Compound, Space group, Theory, Result
Br2 Co3 S2, P4̄m2, r²SCAN+rVV10, max. atomic moment 2.28 μB; volume magnetization μ_0M 0.00 T; energy gain of the FM state over the most stable alternative spin configuration -169 meV per magnetic atom
CaAgBi, P63/mmc, r²SCAN+rVV10, net magnetization 0.0 μ_B/atom